{"compound": "Sr2PtZn", "space_group": "R3m", "method": "r2SCAN+rVV10", "states at Fermi level with spin-orbit coupling [per eV per atom]": 0.53}
{"compound": "orthorhombic SrRuO3 (SRO)", "space_group": "C2221, #20", "system": "neutral O monovacancy (VO), 8c position, (x, y, z) = (0.24, 0.41, 0.72), oxygen-rich environment", "method": "DFT-r2SCAN", "formation energy [eV]": 3.32}
{"compound": "hexagonal Ba3BO3P", "space_group": "P63/mmc, #194", "system": "O on the P site (OP)", "method": "DD-RSH-CAM", "transition level above valence band (+1/0) [eV]": 1.65, "transition level below conduction band (+1/0) [eV]": 1.23, "transition level above valence band (0/-1) [eV]": 2.29, "transition level below conduction band (0/-1) [eV]": 0.59}
{"compound": "hexagonal CuDy3GeS7", "space_group": "P63, #173", "system": "(0001)-oriented surface, S-terminated, with 3 Dy beneath and, on the other side, Ge-terminated, with 3 S beneath", "method": "DFT-r2SCAN", "mean surface energy [J/m²]": 0.79, "mean tensile surface stress averaged over directions [N/m]": 1.2}
{"compound": "tetragonal BiCuOSe (bismuth copper oxyselenide)", "space_group": "P4/nmm, #129", "system": "O-site N (NO)", "method": "DFT-HSE06", "transition level above valence band (0/-1) [eV]": 0.00, "transition level below conduction band (0/-1) [eV]": 1.13}
{"compound": "orthorhombic BeGeN2", "space_group": "Pna21, #33", "system": "N on the Ge site (NGe), chemical potentials set by the host's decomposition products", "method": "r2SCAN with HSE06 band edges", "formation energy with Fermi level in mid gap [eV]": 7.51}
{"compound": "monoclinic ordered Hg0.5Cd0.5O", "space_group": "C2/m, #12", "system": "Hg-site Dy (DyHg), chemical potentials set by the host's decomposition products", "method": "r2SCAN with HSE06 band edges", "remark": "The perfect crystal gains by a distortion that a defect or a carrier set off in the larger supercell, so it is probably unstable at 0 K, and these numbers are for the undistorted form", "formation energy with Fermi level at valence band top (charge +1) [eV]": 1.58, "formation energy with Fermi level at valence band top (charge 0) [eV]": 3.44}
{"compound": "tetragonal ordered Hf0.5Zr0.5Au", "space_group": "P4mm, #99", "system": "neutral Au monovacancy (VAu), Wyckoff position 1a at (0, 0, 0.53), Au-rich limit", "method": "DFT-r2SCAN", "unrelaxed formation energy [eV]": 2.04, "change of net moment [μB]": 0.0}
{"compound": "AgHg2AlTe4", "space_group": "I-42m", "system": "(001) surface, ending in half a plane of Hg over 2 Te, from the bulk band edges", "method": "r2SCAN+rVV10", "electron affinity [eV]": 4.51}
{"compound": "orthorhombic TiBa2S4", "space_group": "Pnma, #62", "system": "(010)-oriented surface, S-terminated, with Ba2TiS2 beneath, from the bulk band edges", "method": "r2SCAN+rVV10", "electron affinity [eV]": 3.55}
{"compound": "orthorhombic CoBaOS", "space_group": "Cmcm, #63", "system": "(130)-oriented surface, Co-terminated, with Ba beneath", "method": "DFT-r2SCAN", "computed gap at face [eV]": 1.18}
{"compound": "tetragonal Mo5As4", "space_group": "I4/m, #87", "system": "(110)-oriented surface, As-terminated, with Mo beneath", "method": "DFT-r2SCAN", "surface energy [J/m²]": 1.05}
{"compound": "orthorhombic BaP10", "space_group": "Cmc21, #36", "system": "P-site O (OP), under growth conditions most conducive to the defect, on the 4a site at (0, 0.19, 0.58)", "method": "r2SCAN with HSE06 band edges", "formation energy with Fermi level in mid gap [eV]": 1.95}
{"compound": "Gd3ScO", "space_group": "Pm-3m", "system": "(111) surface, ending in half a plane of O over Gd3Sc", "method": "DFT-r2SCAN", "surface energy [J/m²]": 1.04}
{"compound": "hexagonal Nb5Si3B", "space_group": "P63/mcm, #193", "system": "(10-10)-oriented surface, Si-terminated, with Nb beneath", "method": "DFT-r2SCAN", "work function [eV]": 4.63}
{"compound": "rhombohedral MgGeTe2", "space_group": "R-3m, #166", "system": "Te monovacancy (VTe)", "method": "DD-RSH-CAM", "remark": "further charges may be stable", "transition level above valence band (+2/0) [eV]": 0.46, "transition level below conduction band (+2/0) [eV]": 0.05}
{"compound": "orthorhombic Sn4Mn4La3", "space_group": "Immm, #71", "system": "(001)-oriented surface, terminated by half a plane of La, with 2 Mn beneath and, on the other side, terminated by half a plane of La, with LaSn2 beneath", "method": "DFT-r2SCAN", "mean surface energy [J/m²]": 1.10, "mean tensile surface stress averaged over directions [N/m]": 0.5}
{"compound": "rhombohedral BaSiO3 (barium metasilicate)", "space_group": "R-3m, #166", "system": "O-site N (NO), Wyckoff site 9e at 0.5, 0, 0, growth conditions giving the lowest defect formation energy", "method": "r2SCAN with HSE06 band edges", "formation energy with Fermi level in mid gap [eV]": 1.27}
{"compound": "D0a Pt3Nb", "system": "(001)-oriented surface, terminated by 2 Pt, with NbPt beneath", "method": "DFT-r2SCAN", "surface energy [J/m²]": 1.92}
{"compound": "2H delafossite silver aluminate", "system": "O monovacancy (VO)", "method": "r2SCAN with HSE06 band edges", "remark": "further charges may be stable", "zero phonon line (electron capture at charge +2) [eV]": 1.63, "relaxation energy (electron capture at charge +2) [eV]": 0.37, "mean phonon energy (electron capture at charge +2) [meV]": 60, "lower bound on the Huang Rhys factor (electron capture at charge +2)": 6.1, "classical barrier to nonradiative capture (electron capture at charge +2) [eV]": 1.08, "emission peak if radiative (electron capture at charge +2) [eV]": 1.26}
{"compound": "rhombohedral GeAs2Te4", "space_group": "R-3m, #166", "system": "(0001)-oriented surface, Te-terminated, with As beneath, from the bulk band edges", "method": "r2SCAN+rVV10", "ionization energy [eV]": 4.60}
{"compound": "orthorhombic ZnBa2Sb2", "space_group": "Ibam, #72", "system": "Zn-site vanadium", "method": "r2SCAN+rVV10 with HSE06 band edges", "emission width at 300 K (hole capture at charge 0) [eV]": 0.24}
{"compound": "monoclinic hafnium oxide", "space_group": "P21/c, #14", "system": "complex formed by Hf-site Ca and Hf-site Ta (CaHf–TaHf)", "method": "PBE0", "remark": "the host may rearrange around Ca_Hf–Ta_Hf(+1)", "transition level above valence band (+1/-1) [eV]": 1.36}
{"compound": "Nb2O2(SO4)3", "space_group": "Pna21", "system": "Cl on O's site, site 4a at 0.12 0.65 0.23, in the growth that favours it most", "method": "r2SCAN with HSE06 band edges", "remark": "further charges may be stable", "formation energy with Fermi level in mid gap [eV]": 0.26}
{"compound": "AuCu3-type Tl3Y", "system": "dilute Au impurity", "method": "DFT-r2SCAN", "remark": "it replaces Tl", "heat of solution at saturation [eV]": 0.60, "change of volume [Å³ per solute atom]": -10.4}
{"compound": "Cu1.267Ag0.733ZnSnS4", "space_group": "I-42m, #121", "system": "random solid solution", "method": "DFT-r2SCAN", "formation energy [eV per atom]": -0.53}
{"compound": "orthorhombic BaSbO2Cl", "space_group": "Cmcm, #63", "system": "(110)-oriented surface, Ba-terminated, with Cl beneath", "method": "DFT-r2SCAN", "outer atoms move out from slab middle (Ba) [Å]": -0.31}
{"compound": "Li2Pt(IO3)6", "space_group": "P3", "system": "Pt on Li's site, site 1b at 1/3 2/3 0.45", "method": "r2SCAN with HSE06 band edges", "remark": "further charges may be stable", "transition level above valence band (+3/+2) [eV]": 1.43, "transition level below conduction band (+3/+2) [eV]": 2.10, "transition level above valence band (+2/+1) [eV]": 1.56, "transition level below conduction band (+2/+1) [eV]": 1.98}
{"compound": "monoclinic Cu2GeSe3 (copper germanium selenide)", "space_group": "Cc, #9", "system": "Cu self-interstitial (Cu_i)", "method": "DFT-HSE06", "transition level above valence band (+1/0) [eV]": 0.46, "transition level below conduction band (+1/0) [eV]": 0.00}
{"compound": "orthorhombic Cd2HgSe2S", "space_group": "Cmc21, #36", "system": "Cd-site Li (LiCd), Δμ at the growth limit of lowest defect ΔHf", "method": "r2SCAN+rVV10 with HSE06 band edges", "formation energy with Fermi level at valence band top (charge +1) [eV]": 1.46, "formation energy with Fermi level at valence band top (charge 0) [eV]": 1.02, "formation energy with Fermi level at valence band top (charge -1) [eV]": 1.06}
{"compound": "triclinic MnRbO2", "space_group": "P-1, #2", "system": "(100)-oriented surface, Rb-terminated, with Rb and Rb beneath", "method": "r2SCAN+U", "filled surface states above valence top [eV]": 0.16, "tensile surface stress averaged over directions [N/m]": 0.4}
{"compound": "BiSbTe3", "space_group": "R3m", "system": "V on Sb's site", "method": "r2SCAN+rVV10 with HSE06 band edges", "transition level above valence band (0/-1) [eV]": 0.07, "transition level below conduction band (0/-1) [eV]": 0.57}